Simulation summary

| formula | theory | remark | exchange rate per path with a surface atom at 25 °C [s⁻¹] | exchange rate per path with a surface atom at 100 °C [s⁻¹] | exchange rate per path with a surface atom at 250 °C [s⁻¹] | exchange rate per path with a surface atom at 400 °C [s⁻¹] |
|---|---|---|---|---|---|---|
| single Ru adatom on the Mo(110) surface whose outermost layer is one-quarter Sb | transition-state theory on PBEsol with r2SCAN+rVV10's prefactor | not checked against measurements; the adatom is partly embedded, or the surface buckles under it; the added element's arrangement is assumed; the prefactor is assumed, and may be tenfold off | 3.1e+07 | 2.9e+08 | 3.6e+09 | 1.5e+10 |
| a single Mo adatom on Cu(100) with Al in a quarter of its top layer | transition-state theory on RPBE with r2SCAN+rVV10's prefactor | not checked against measurements; the added element's arrangement is assumed; the prefactor is assumed, and may be tenfold off | 55000 | 2e+06 | 1.1e+08 | 1.1e+09 |